Simulation summary

At the DFT (LDA) level, a monolayer of AlInSe₃ adopting the α-In₂Se₃ structure, layer sequence Se–In–Se–Al–Se from top to bottom (the polar form is the one with its fourfold metal below, uniform polarization reversal at fixed lattice) (remark: not checked against measurements) shows an E_b (polar → reversed) of 94.36 meV per 5-atom cell and a reverse switching barrier (reversed → polar) of 74.91 meV per 5-atom cell.
At the RPBE//rev-vdW-DF2 level, the SiI₂–I bond-breaking step SiI₃* → SiI₂* + I* on Ni-terminated δ-Ni₂Si(100) (b < a < c) with 13.4 Si nm⁻² preadsorbed (1.05 nm² cell) (remark: not checked against measurements; the surface itself rearranges) shows a reaction energy for separately adsorbed reactants and products of -0.50 eV.
According to optB88-vdW//rev-vdW-DF2, the SiH₂CH₃ adsorbate on the NiSi(111) slab with mixed Ni–Si termination and a pre-existing adlayer of 5.2 CH₃ units per nm² (1.16 nm² cell) (remark: the same calculation in rev-vdW-DF2 missed its lab check on clean surfaces) has an energy of formation from CH₄(g), SiH₄(g) and H₂(g) of -0.09 eV and a ΔE_ads relative to the clean surface (positive = weaker adsorption) of 0.66 eV.
According to DFT-r2SCAN, MgZnO₂ (Pmc2₁) with 3.12% In on the Zn site, 6.6×10²⁰ In atoms/cm³ (ordered alloy, periodic array of neutral dopants, at the undoped r2SCAN lattice, no spin-orbit coupling) (remark: the same calculation in HSE06 missed its lab check) has a Fermi level relative to the valence band maximum of 3.231 eV, an increase in the optical absorption threshold energy of 0.580 eV, an optical m* for n-type carriers of 0.456 m0 and a ħω_p of 1.41 eV.
According to DFT (LDA), layered hexagonal GaN doped with 4.17 cat% Cr, held flat (stress-free, one quasi-random Ga46Cr2N48 cell) (remark: not checked against measurements) has a total energy difference with respect to the wurtzite phase of 445.3 meV per formula unit.
According to r2SCAN ΔSCF, an O atom (of a hydroxyl; neighbours Ga at 1.87 Å (which has 4 O), In at 2.19 Å (5 O); H at 0.999 Å; 1.0 Å from the defect) at interstitial H (charge +1; as a hydroxyl; nearest metals Ga at 2.4 Å, In at 2.6 Å, Ga at 2.7 Å, Ga at 2.9 Å and Ga at 3.0 Å) in a-In-Ga-O (cation ratio In:Ga = 1:5) (remark: a learned potential made the glass; without the cell's charged background, about 0.2 eV higher per unit of positive charge) has an O 1s core-level shift (CLS) from the mean O binding energy in the pristine film of 1.25 eV.
According to DFT-PBEsol, B randomly substituted for N in cubic TiN (Fm3̄m) (2.9 per 100 lattice sites, or 6% of the N sites) has a crystal density of 5.44 g/cm3 and a relative volume difference from the pristine crystal with the same number of sites (uncertain by 0.5 percentage points or more) of 0.9 %.
According to PBEsol ΔSCF on r2SCAN+rVV10 geometries, a Br atom (in Br2HHfO; bonded to Hf) of the adsorbed product of the step O-HfBr3* + H2O → O-HfBr2(OH)* + HBr (earlier: HfBr4 binds at O-H and loses Br as HBr) on (1̄11)-oriented monoclinic HfO₂ after surface hydroxylation (2.3 × 10¹⁴ terminal and 2.3 × 10¹⁴ bridging OH groups/cm²) (coverage 0.76 per nm²) (remark: not checked against measurements; the product may have lower forms) has a Br 3d5/2 binding energy shift relative to Br bonded to Hf in gas-phase HfBr₄ of -2.11 eV.